single Cs atom on freestanding 1H-WSe2 monolayer with one Se vacancy in the top Se layer was studied in rev-vdW-DF2 on r2SCAN+rVV10 geometries (remark: not checked against measurements), where its top-to-bottom penetration barrier (E_b) from the as-landed adsorbed state equals 10.22 eV and its bottom-to-top penetration barrier (E_b) from the as-landed adsorbed state equals 9.70 eV.
a free-standing graphene sheet with one Cl atom on it and a V_6 pore (one missing hexagon) whose 6 edge atoms are replaced by N was studied in HSE06-D3(BJ) on r2SCAN+rVV10 geometries (remark: r2SCAN+rVV10 missed the one such barrier measured; partly strain, at r2SCAN+rVV10's lattice constant), where its barrier to cross the sheet from the site where it first adsorbs equals 0.59 eV, its energy of the membrane-crossing transition state relative to the separated atom and sheet equals 0.15 eV and its energy relative to ½ Cl2 (at the transition state for passing through) equals 1.46 eV.
Within RPBE on r2SCAN+rVV10 geometries, a single Ti atom adsorbed on a free-standing 1H-MoS2 monolayer containing one substitutional Nb at one Mo site (remark: not checked against measurements; assumes that the spin changes freely) is found to have an activation energy for penetration of the sheet from the site where it lands of 3.40 eV.
lone Ca atom on a substrate-free pristine 1T-PtSe2 single layer was studied in r2SCAN+rVV10 (remark: not checked against measurements; may not be converged), where its activation energy for penetration of the sheet from the site where it lands equals 2.49 eV.
Within r2SCAN+rVV10, one Pd atom on a freestanding ML h-BN membrane with a single B-site vacancy (V_B) (remark: not checked against measurements; leaving the opening costs more) is found to have an activation energy for penetration of the sheet from the site where it lands of 1.57 eV.
a single Sr adatom on free-standing graphene containing a reconstructed V2(555-777) divacancy was studied in rev-vdW-DF2 on r2SCAN+rVV10 geometries (remark: not checked against measurements), where its activation energy for penetration of the sheet from the site where it lands equals 9.47 eV.
one Li atom on free-standing graphene with a single C vacancy, at 4% biaxial tension was studied in HSE06+rVV10 on r2SCAN+rVV10 geometries (remark: not checked against measurements), where its activation energy for penetration of the sheet from the site where it lands equals 1.61 eV.
one Bi atom on free-standing graphene with a divacancy whose 4 rim atoms are replaced by O was studied in RPBE on r2SCAN+rVV10 geometries (remark: not checked against measurements; assumes that the spin changes freely), where its activation energy for penetration of the sheet from the site where it lands equals 2.59 eV.
single Bi adatom on freestanding single-layer h-BN with an N-centred tetravacancy (central N and its three neighbours removed) was studied in HSE06+rVV10 on r2SCAN+rVV10 geometries (remark: not checked against measurements; leaving the opening costs more), where its activation energy for penetration of the sheet from the site where it lands equals 0.14 eV.
single Al atom on free-standing ML 1T-PtSe2 with a top-bottom Se vacancy pair at the shortest possible separation was studied in RPBE on r2SCAN+rVV10 geometries (remark: not checked against measurements; leaving the opening costs more), where its activation energy for penetration of the sheet from the site where it lands equals 0.73 eV.
single W adatom on a free-standing pristine 1H-WSe2 monolayer was studied in HSE06+rVV10 on r2SCAN+rVV10 geometries (remark: not checked against measurements; a trap on the path costs more to leave; assumes that the spin changes freely), where its activation energy for penetration of the sheet from the site where it lands equals 0.53 eV.
Within rev-vdW-DF2 on r2SCAN+rVV10 geometries, lone gold adatom on suspended monolayer 1H-WS2 with one oxygen dopant replacing an S atom of the upper face (remark: not checked against measurements; a trap on the path costs more to leave) is found to have a top-to-bottom penetration barrier (E_b) from the as-landed adsorbed state of 6.64 eV and a bottom-to-top penetration barrier (E_b) from the as-landed adsorbed state of 6.89 eV.
one Ir atom on free-standing monolayer h-BN with a single B vacancy, at 6% biaxial tension was studied in rev-vdW-DF2 on r2SCAN+rVV10 geometries (remark: not checked against measurements; leaving the opening costs more), where its activation energy for penetration of the sheet from the site where it lands equals 0.73 eV.
Co single atom + V_Se(top) in free-standing InSe monolayer was studied in r2SCAN+rVV10 (remark: not checked against measurements; from below, a trap on the path costs more to leave), where its top-to-bottom penetration barrier (E_b) from the as-landed adsorbed state equals 0.76 eV and its bottom-to-top penetration barrier (E_b) from the as-landed adsorbed state equals 0.38 eV.
one calcium atom on an unsupported hexagonal BN monolayer with a 21.8° tilt boundary of five- and seven-membered rings, with N-N bonds was studied in RPBE on r2SCAN+rVV10 geometries (remark: not checked against measurements), where its top-to-bottom penetration barrier (E_b) from the as-landed adsorbed state equals 2.86 eV and its bottom-to-top penetration barrier (E_b) from the as-landed adsorbed state equals 3.98 eV.
Within r2SCAN+rVV10, one Mo atom on free-standing graphene with a divacancy rebuilt as three pentagons and three heptagons (remark: not checked against measurements; the saddle is unconfirmed) is found to have an activation energy for penetration of the sheet from the site where it lands of 3.28 eV.
Within HSE06+rVV10 on r2SCAN+rVV10 geometries, one tin atom on an unsupported hexagonal BN monolayer with a 21.8° tilt boundary of five- and seven-membered rings, with B-B bonds (remark: not checked against measurements) is found to have a top-to-bottom penetration barrier (E_b) from the as-landed adsorbed state of 6.16 eV and a bottom-to-top penetration barrier (E_b) from the as-landed adsorbed state of 5.93 eV.
Within HSE06+rVV10 on r2SCAN+rVV10 geometries, single Zn atom on freestanding 1H-WS2 monolayer with one S vacancy in the top S layer (remark: not checked against measurements) is found to have a top-to-bottom penetration barrier (E_b) from the as-landed adsorbed state of 5.84 eV and a bottom-to-top penetration barrier (E_b) from the as-landed adsorbed state of 5.27 eV.
one Rh adatom on free-standing monolayer 1H-MoS2 with two S vacancies, one per face at the closest possible separation, under 6% biaxial tensile strain was studied in rev-vdW-DF2 on r2SCAN+rVV10 geometries (remark: not checked against measurements; assumes that the spin changes freely; leaving the opening costs more), where its activation energy for penetration of the sheet from the site where it lands equals 0.31 eV.
single Zr adatom on a free-standing pristine 1H-MoSe2 monolayer was studied in RPBE on r2SCAN+rVV10 geometries (remark: not checked against measurements; a trap on the path costs more to leave; assumes that the spin changes freely), where its activation energy for penetration of the sheet from the site where it lands equals 0.48 eV.
one Cu atom on free-standing graphene with a six-atom hole (one ring) whose 6 rim atoms are replaced by O was studied in r2SCAN+rVV10 (remark: not checked against measurements), where its activation energy for penetration of the sheet from the site where it lands equals 0.43 eV.
lone Y atom on a substrate-free pristine 1T-HfSe2 single layer was studied in HSE06+rVV10 on r2SCAN+rVV10 geometries (remark: not checked against measurements; may not be converged; assumes that the spin changes freely), where its activation energy for penetration of the sheet from the site where it lands equals 2.74 eV.
free-standing defect-free H-phase MoS2 monolayer with one Au adatom, at 4% biaxial tensile strain was studied in r2SCAN+rVV10 (remark: not checked against measurements), where its activation energy for penetration of the sheet from the site where it lands equals 3.00 eV.
Au single atom + V_Se(top) in free-standing GaSe monolayer was studied in RPBE on r2SCAN+rVV10 geometries (remark: not checked against measurements; the highest hop lies on one face, not in the crossing), where its top-to-bottom penetration barrier (E_b) from the as-landed adsorbed state equals 2.35 eV and its bottom-to-top penetration barrier (E_b) from the as-landed adsorbed state equals 0.47 eV.